Crystal; Space group; Theory; Remark; Formation energy per atom [eV per atom]
LaYLu2O6; P4/mmm; PBEsol; doubtful; -2.99